DFT-r2SCAN run on NaPt3Ga2 (P6/mmm) finished: modulus of rigidity (G) = 63 GPa, Young's modulus (Y) = 163 GPa
G₀W₀@r²SCAN (with r²SCAN's spin-orbit coupling added) run on alpha-YDS finished: calculated E_g^dir (G0W0+SOC) = 7.78 eV, calculated energy of the minimum direct gap above E_g in G₀W₀ with SO coupling = 0.16 eV
r²SCAN+rVV10 run on K11In6Bi9 (P-1, triclinic) finished: density ρ = 5.31 g/cc, formation energy with respect to competing phases = -23 meV atom⁻¹, cohesion energy = 2.36 eV per atom
r²SCAN+rVV10 run on Ag2CdGeTeSe3 (011) (P1, triclinic) (remark: perhaps lowered by a distortion) finished: specific surface energy = 0.43 J/m²
DFT-PBEsol run on Ca3Ga3N5 (P-1, triclinic) finished: compression modulus = 105 GPa
DFT-r2SCAN run on yttrium cyanamide (C2/m, monoclinic), Cu interstitial (Cu_i) (remark: in a cell of 22 atoms, may include the filling of a band) finished: binding energy of a single interstitial Cu atom = -2.35 eV
band alignment (HSE06, as a correction to r²SCAN) run on wolframite indium orthotantalate (010) finished: barrier height for electron injection from InP (HSE06) = 1.61 eV, valence-band discontinuity ΔE_v seen by holes from InP (HSE06 hybrid functional) = 2.37 eV, limiting band-offset barrier for carriers from InP at the most stable face (HSE06) = 1.61 eV
DFT-r2SCAN run on Y2HfN3 (Immm), interstitial Cl finished: Δμ_tot of the cell upon incorporation of a single Cl atom = 0.00 μ_B
DFT-r2SCAN run on CoNiGa2 (Fm-3m) finished: largest atom-resolved magnetic moment = 1.18 μ_B, saturation magnetization = 0.33 T, magnitude of the spin polarisation of the Fermi-level density of states = 23 %, energy change from FM to the most stable non-FM ordering = 35 meV per magnetic atom
DFT-r2SCAN run on TiGe (210) (Pnma, orthorhombic) finished: work function = 4.35 eV
DFT-r2SCAN run on Ba3MoO6 (P21/c, monoclinic), NM calculation finished: formation enthalpy = -2.82 eV per atom
DFT-HSE06 run on GaSb3O6 (Cmc21, orthorhombic) finished: calculated min. direct gap = 4.03 eV